{"formula": "(100)-oriented silicon with 10.2 × 10¹⁴ chlorine atoms/cm² added to its bare p(2×2) asymmetric-dimer surface", "case": "one impact of a neutral 25 eV H atom, incident along the surface normal, aim point 0.1 Å from the topmost Si, trajectory 1.85 Å from Cl (1.0 Å above the top) and 0.10 Å from a top Si, T = 0 K", "xc": "r2SCAN molecular dynamics", "remark": "not checked against measurements; the pseudopotentials make the closest collision's repulsion too low; one trajectory, not a mean", "E_kin(reflected H) [eV]": 22.01, "E_f/E_i of the scattered H [%]": 88.1, "angle of reflection θ_r of H relative to the normal [deg]": 24, "angle between the incoming and outgoing velocity vectors of the reflected hydrogen [deg]": 156}